Calculated properties

ωB97X-D3(BJ) predicts that the reactant complex of the gas-phase oxidative addition Mo(CH2CHCH2)Cp(CO) + HI → MoH(CH2CHCH2)CpI(CO) (singlet) has a r_I–H (bond cleaved in the reaction) of 1.62 Å, a Mayer bond order (MBO) of the I–H bond cleaved during the reaction of 0.93, a Mo–I separation for the bond created by the reaction of 2.72 Å, a Mayer bond order of the new Mo–I bond made by the reaction of 0.64, a Mo–H separation for the bond created by the reaction of 3.54 Å and a Mayer bond order of the new Mo–H bond made by the reaction of 0.02.

ωB97X-D3(BJ) predicts that the gas-phase oxidative addition Rh(acac)(cod) + HI → RhH(acac)(cod)I (acac: acetylacetonate, cod: 1,5-cyclooctadiene) has an I···H distance for the cleaved bond in the product of 2.79 Å, a residual I···H Mayer bond order in the product after cleavage of that bond of 0.03, a Rh-I distance in the product (new bond) of 2.61 Å, a Mayer bond order of the new Rh-I bond in the product of 0.91, a Rh-H distance in the product (new bond) of 1.52 Å and a Mayer bond order of the new Rh-H bond in the product of 0.84.

ωB97X-D3(BJ) predicts that the reactant complex for gas-phase oxidative addition of HI to Co(CO)3 to give CoHI(CO)3 (spin-1/2 state) has a r_I–H (bond cleaved in the reaction) of 1.62 Å, a Mayer bond order (MBO) of the I–H bond cleaved during the reaction of 0.95, a Co–I separation for the bond created by the reaction of 2.53 Å, a Mayer bond order of the new Co–I bond made by the reaction of 0.55, a Co–H separation for the bond created by the reaction of 3.35 Å and a Mayer bond order of the new Co–H bond made by the reaction of 0.00.

ωB97X-D3(BJ) predicts that the transition state of the gas-phase oxidative addition Ir(acac)(CO)2 + HI → IrH(acac)I(CO)2 (singlet path; acac: acetylacetonate) has an interatomic distance R(I-H) of the cleaving bond of 1.95 Å, a breaking-bond I-H MBO of 0.47, an interatomic distance R(Ir-I) of the incipient bond of 2.96 Å, an Ir–I Mayer bond order (forming bond) of 0.42, an interatomic distance R(Ir-H) of the incipient bond of 1.64 Å and an Ir–H Mayer bond order (forming bond) of 0.53.

ωB97X-D3(BJ) gives the reactant complex of the gas-phase oxidative addition Ir(acac) + HI → IrH(acac)I (singlet; acac: acetylacetonate) a r_I–H (bond cleaved in the reaction) of 1.63 Å, a Mayer bond order (MBO) of the I–H bond cleaved during the reaction of 0.92, an Ir–I separation for the bond created by the reaction of 2.52 Å, a Mayer bond order of the new Ir–I bond made by the reaction of 0.80, an Ir–H separation for the bond created by the reaction of 3.35 Å and a Mayer bond order of the new Ir–H bond made by the reaction of 0.04.

ωB97X-D3(BJ) gives the reactant complex for gas-phase oxidative addition of HI to RhCl(PF3) to give RhHClI(PF3) (S = 1) a r_I–H (bond cleaved in the reaction) of 1.61 Å, a Mayer bond order (MBO) of the I–H bond cleaved during the reaction of 0.95, a Rh–I separation for the bond created by the reaction of 2.77 Å, a Mayer bond order of the new Rh–I bond made by the reaction of 0.47, a Rh–H separation for the bond created by the reaction of 3.14 Å and a Mayer bond order of the new Rh–H bond made by the reaction of 0.00.

ωB97X-D3(BJ) gives the formation of RhHCl3I from RhCl3 and HI by gas-phase oxidative addition a R_I–H (reacting bond in reactant 2) of 1.61 Å, a Mayer's bond order for the reacting iodine-hydrogen bond in the second-listed reactant of 0.99 and a q_Hirshfeld(I) in reactant 2 of -0.06 e.

ωB97X-D3(BJ) predicts that the reactant complex of the gas-phase oxidative addition Rh(MeCp) + HI → RhH(MeCp)I (S = 1) has a r_I–H (bond cleaved in the reaction) of 1.62 Å, a Mayer bond order (MBO) of the I–H bond cleaved during the reaction of 0.94, a Rh–I separation for the bond created by the reaction of 2.59 Å, a Mayer bond order of the new Rh–I bond made by the reaction of 0.57, a Rh–H separation for the bond created by the reaction of 3.47 Å and a Mayer bond order of the new Rh–H bond made by the reaction of 0.02.